Computed values

the reaction Rh(cyclo[CCHCHCHCH])* → Rh* + cyclo[CCHCHCHCH]* on Rh(111); r2SCAN+rVV10//rev-vdW-DF2 (remark: the same calculation in rev-vdW-DF2 missed its lab check; the slab's lower magnetic state isn't used); E_TS − E_IS, with the adsorbed reactant as initial state 1.01 eV
Mg at the bcc Mo Σ3(110) twist grain boundary, areal solute density 1/0.84 nm⁻²; r²SCAN (remark: this method missed its lab check); E_seg at the most favorable segregation site, relative to a substitutional site in bulk Mo (negative if bound) 0.03 eV